Simulation summary

formula	space group	case	method	result
BaGaGeH	Cm	La substituting for Ba, under +4.5% of biaxial strain in the (11-20) plane, 16.7% La	GGA-PBE	unit cell dimension a 7.917 Å; unit-cell edge length b 4.274 Å; c 5.465 Å; doped-site bond distance d_avg, averaged over the 3 nearest neighbours 2.408 Å; atomic volume change ΔΩ/Ω0 -0.893 %
HfZr3	P-6m2	(11-20) surface, 4.8 Å film	GGA-PBEsol	electronic density of states near the Fermi level (within about 0.2 eV) 1.577 states/eV per atom
TaNb2CN2	P3m1, no. 156	-	PET-OMat-S (machine-learned potential)	elastic stiffness c44 167.9 GPa; ν_VRH 0.242
Hf2ZrCN2	P3m1	neutral Hf vacancy (next to 3 C and 3 N), 24-atom cell	r²SCAN+SOC	electronic density of states near the Fermi level (within about 0.4 eV) 0.154 states/eV per atom